Calculated properties

Calculations on orthorhombic Nb2O5 [Pbam, orthorhombic] (biaxially strained by +0.75% in the (010) plane) with HSE06@PBE yield a calculated direct band gap of 4.366 eV. Experiment gives unstrained Nb2O5 (orthorhombic, Pbam) a band gap of 3.5 eV.
Calculations on rock-salt LaP [Fm-3m] (-1.2% biaxial strain in the (001) plane) with PBE0 (remark: doubtful: the step to a band edge, which was taken from another method's bands, may not hold here) yield a calculated direct band gap of 1.087 eV.